{"formula": "monoclinic Hf2Si2SO7", "sg": "Cm", "case": "applied [100]–[010] shear of +1.8%", "xc": "HSE06@PBE", "computed energy band gap [eV]": 4.93}